First-principles data

SrLa<sub>3</sub>Al<sub>8</sub> (P3m1, No. 156) by r²SCAN+SOC => average DOS within approximately ±0.4 eV of the Fermi level 0.564 states/eV per atom